Formula  System  Method  Remark  ⁷¹Ga C_Q [MHz]
a-In-Ga-O (cation ratio In:Ga = 1:5)  Ga atom (bonded to 4 O at 1.83 to 1.89 Å), melt-quench model no. 6, without defects  r²SCAN with semicore states  such values missed their lab check; a learned potential made the glass  -17.6